Computed values

At the r2SCAN+U level, orthorhombic CoO8Pu2Zn (space group #65) shows a Co-site μ_spin magnitude (incl. SOC) of 2.52 Bohr magnetons and a Pu-site μ_spin magnitude (incl. SOC) of 1.80 Bohr magnetons.

At the r2SCAN+rVV10 level, TlAuNpTe3 (space group P21/m) shows a Np-site μ_spin magnitude (incl. SOC) of 3.26 Bohr magnetons and a net spin moment μS from a spin-orbit calculation of 3.06 μB per formula unit.

At the DFT-r2SCAN level, CdMnPa2O8 (space group C2) shows a Mn-site μ_spin magnitude (incl. SOC) of 2.48 Bohr magnetons.

At the DFT-r2SCAN level, NpAm6O12 (space group R-3) shows a Np-site μ_spin magnitude (incl. SOC) of 1.46 Bohr magnetons, an Am-site μ_spin magnitude (incl. SOC) of 5.09 Bohr magnetons and a net spin moment μS from a spin-orbit calculation of 35.85 μB per formula unit.

According to r2SCAN+rVV10, CsCmSiS4 (space group Pnma) has a Cm spin moment magnitude (with SOC) of 6.55 Bohr magnetons.

At the r2SCAN+U level, Fe3O(TeO3)3Cl (space group P21/c) shows a Fe-site μ_spin magnitude (incl. SOC) of 3.96 Bohr magnetons.

According to DFT-r2SCAN, NaPuAsO (space group P4/nmm) has a Pu-site μ_spin magnitude (incl. SOC) of 3.75 Bohr magnetons, an As-site μ_spin magnitude (incl. SOC) of 0.22 Bohr magnetons and a net spin moment μS from a spin-orbit calculation of 3.91 μB per formula unit.

At the r2SCAN+rVV10 level, trigonal Cl6Cs2Pa (space group #164) shows a Pa-site μ_spin magnitude (incl. SOC) of 0.85 Bohr magnetons and a net spin moment μS from a spin-orbit calculation of 0.94 μB per formula unit.

According to DFT-r2SCAN, monoclinic EuGe2HfO7 (space group #5) has a Eu-site μ_spin magnitude (incl. SOC) of 6.63 Bohr magnetons and a net spin moment μS from a spin-orbit calculation of 6.96 μB per formula unit.

At the r2SCAN+rVV10 level, rhombohedral La3NpS8Tl4 (space group #166) shows a Np-site μ_spin magnitude (incl. SOC) of 3.47 Bohr magnetons.

At the DFT-r2SCAN level, Sc2Fe3Pt (space group P63/mmc) shows a Sc-site μ_spin magnitude (incl. SOC) of 0.52 Bohr magnetons, a Fe-site μ_spin magnitude (incl. SOC) of 2.76 Bohr magnetons, a Pt-site μ_spin magnitude (incl. SOC) of 0.32 Bohr magnetons and a net spin moment μS from a spin-orbit calculation of 6.54 μB per formula unit.

At the DFT-r2SCAN level, hexagonal GaPuRh (space group #189) shows a Pu-site μ_spin magnitude (incl. SOC) of 4.43 Bohr magnetons.